First-principles data

DD-r2SCANH gives AlSiP (P3m1) a difference between the lowest direct and fundamental band gaps (E_dir − E_g) in DD-r2SCANH of 0.80 eV.

HSEsol gives MgCdTe2 (#115) a theoretical minimum direct energy gap of 2.29 eV, a theoretical band gap with SOC of 1.99 eV, a theoretical density of 4.84 g/cc and a formation energy ΔE_cp relative to the most competing phases of 3 meV/atom.

r2SCAN gives Zr4Mo (#2) an average interband ε_2 from 800 to 2500 nm of 56.1, an average 700–1350 nm optical absorption per particle volume for a small spherical nanoparticle in water of 4.2 μm² per μm³ and an average 400–700 nm optical absorption per particle volume for a small spherical nanoparticle in water of 13.4 μm² per μm³.

r2SCAN+rVV10 predicts that Be3PoTe2 (#44) has a r2SCAN Boltzmann-transport lattice thermal conductivity κ_l along the best-conducting direction at 300 K of 45.00 W/mK.